Simulation summary

Task: estimate the r²SCAN+rVV10 result for a free-standing (-111) film of 5 cation layers cut from monoclinic (P21/c) Hf0.5Zr0.5O2 (Hf and Zr in alternate planes, with 3 NH3 taken up on each face per 44 Å² cell) (remark: not checked against measurements; sensitive to the arrangement of H).
Answer: mean bond length of O bound to 4 cations (at the face with the lower vacuum level) 2.18 Å, mean Bader charge of O bound to 4 cations (at the face with the lower vacuum level) -1.35 e, mean bond length of OH bound to 1 cation (at the face with the lower vacuum level) 2.13 Å and mean Bader charge of OH bound to 1 cation (at the face with the lower vacuum level) -0.72 e